First-principles data

Calculations on the reaction O-AlMeCl* + H → O-AlMe* + HCl (ligand's removal by a hydrogen atom; following O-H* + AlMe2Cl → O-AlMeCl* + CH4; the grafted Al is bonded to one O and one OH of the surface) on α-cristobalite SiO2(101) with 4.9 single silanols per nm² (1.63 nm² cell) with r2SCAN+rVV10 (remark: not checked against measurements) yield an activation energy E_a measured from the adsorbed state of 1.07 eV, an energy of the activated complex with the isolated reactants taken as zero of 0.98 eV, a reverse barrier from the adsorbed products of 0.26 eV and an effective activation barrier E_eff (maximum height of any state above any preceding state, desorption included) of 1.12 eV.
Calculations on the etch step (*Ge)GeBr3 + Br(g) → *Ge• + GeBr4(g) (Br• breaking the last Ge-Ge back bond; once the site has reacted with 2 HBr) on germanium (100)-(2×1) with a single hydrogen on each dimer atom (1.28 nm² cell) with r2SCAN+rVV10 (remark: this method missed its lab check on barriers; a barrierless path may exist; its electronic state is in doubt; semilocal DFT tends to lower or remove radicals' barriers) yield an activation energy from the initial state of 0.33 eV and a reverse barrier from the adsorbed products of 0.83 eV.